Q: What does r2SCAN ΔSCF on HSE06 geometries give for the mean line of the regular Al atoms inside the amorphous Al2O3 in a stack of Al₂O₃/In₀.₅Ga₀.₅As(001) stack (cation-terminated substrate) (remark: one small model of the interface; the alloy is an ordered stand-in)?
A: The Al 2p BE referenced to the In₀.₅Ga₀.₅As VBM (calibrated to a single experimental peak) is 74.25 eV.

Task: estimate the LAK with a full core hole on r2SCAN geometries result for an O atom (neighbours Zn at 2.00 Å (which has 4 O), In at 2.09 Å (5 O), In at 2.20 Å (5 O), In at 2.45 Å (6 O); 2.23 Å from the defect) at an O vacancy (charge +2; the missing O was bonded to 2 In, 1 Ga and 1 Zn; nearest metals Zn at 2.0 Å, In at 2.3 Å, In at 2.4 Å, Ga at 2.5 Å and Ga at 2.7 Å) in amorphous phase of In-Ga-Zn-O with 4:2:3 cation stoichiometry (remark: such values missed their lab check; a learned potential made the glass).
Answer: change in oxygen K-edge X-ray absorption onset energy from that of the same atom without the defect 0.02 eV and E_centroid(with defect) − E_centroid(without defect) for the same atom's O K-edge absorption -0.21 eV

Task: estimate the HSE06 result for Mg on Ga's site next to interstitial H in β-Ga2O3 (space group C2/m) (charge +1, spin 1/2, on the Ga site with 6 O at a mean 2.00 Å, about C1 symmetry, nucleus: H with 1 O at 0.98 Å, part of the defect, 3.62 Å from the atom with the most spin).
Answer: ¹H principal hyperfine coupling constant (smallest in magnitude) -1.38 MHz, median-magnitude eigenvalue of A(¹H) -1.52 MHz and largest-magnitude principal value of the ¹H hyperfine tensor 2.76 MHz

Q: What does r2SCAN+rVV10 give for the reaction aniline → NHPh* + H* (by N-H scission) on amorphous Al₂O₃ film surface with an areal OH density of 7.2/nm² (supercell area of 1.11 nm²) (remark: one patch of a glass that a learned potential made; other bonds change too; the slab has a lower form)?
A: The transition-state Bader charge of the reacting Al atom is 2.59 e, the transition-state Bader charge of the reacting O atom is -1.59 e, the transition-state Bader charge of the reacting N atom is -1.40 e and the transition-state Bader charge of the reacting H atom is 0.57 e.

Q: What does binary-encounter-Bethe (BEB) theory on Hartree-Fock orbitals with an ωB97M-V threshold give for gaseous Ru(C2Me2)(CO)3 (name: (2-butyne)tricarbonylruthenium) (remark: not checked against measurements; Hartree-Fock's electronic state may differ from DFT's)?
A: The electron collisional ionisation rate coefficient in a Maxwellian plasma with kT_e = 2 eV is 7.2e-16 m³/s, the electron collisional ionisation rate coefficient in a Maxwellian plasma with kT_e = 3 eV is 4.8e-15 m³/s, the electron collisional ionisation rate coefficient in a Maxwellian plasma with kT_e = 5 eV is 2.8e-14 m³/s and the electron collisional ionisation rate coefficient in a Maxwellian plasma with kT_e = 10 eV is 1.4e-13 m³/s.

Task: estimate the HSE06 result for InTaS₂ (space group P6₃/mmc) (r2SCAN-optimized geometry) (remark: without dispersion, so weakly bound layers or chains may lie too far apart).
Answer: ballistic-limit conductance per cross-sectional area, current crossing the (0001) plane 0.210 ×10¹⁵ S/m², ballistic-limit conductance per cross-sectional area, current crossing the (10-10) plane 0.373 ×10¹⁵ S/m², ballistic-limit conductance per cross-sectional area, current crossing the (11-20) plane 0.367 ×10¹⁵ S/m² and ballistic-limit conductance per cross-sectional area, current crossing the (10-11) plane 0.377 ×10¹⁵ S/m²

Q: What does RPBE//rev-vdW-DF2 give for the reaction Ni(Me-amd)2* → Ni(Me-amd)* + Me-amd* on Ni-terminated δ-Ni2Si(100) (axes b < a < c) precovered with 6.4 CH3 per nm² (1.57 nm² cell, Me-amd: N,N'-dimethylacetamidinate) (remark: the barrier may be too high, as the path starts above the reactants' lowest state; the saddle has no imaginary mode on a rigid slab; the surface itself rearranges; the layer rearranges into a higher form than its reference, and a lower one may exist; DFT didn't follow the whole path; the saddle is mainly another motion than the bond's breaking)?
A: The E_TS relative to the gas-phase reactant is 2.36 eV.

Task: estimate the ωB97M-V//ωB97X-D3(BJ) result for the gas-phase dissociative electron attachment e⁻ + HNMe2 → CH2NHMe⁻ + H (parent molecule: dimethylamine) (remark: not checked against measurements).
Answer: thermochemical reaction threshold ΔE(0 K) 4.38 eV